With r²SCAN, we obtain for AgC4N3 (Fdd2) a formation energy of 0.51 eV/atom.
Calculations on calcite-type AlBO₃ with an independent-particle absorption spectrum (r²SCAN, shifted to HSE06's gap) yield an electronic permittivity by independent particles of 2.92, a long-wave birefringence by independent particles of 0.067, a long-wave refractive index by independent particles of 1.71, a birefringence at 589 nm, if that lies below the direct gap of 0.069, a refractive index at 589 nm, if that lies below the direct gap of 1.72 and a spread of the onset of absorption between polarisations of 0.11 eV.
With r²SCAN, we obtain for LiMgNiSb (F-43m) a volume of 15.4 Å³/atom.
With r²SCAN+rVV10, we obtain for TlBiF₄ (R-3m) a volume of 18.0 Å³/atom.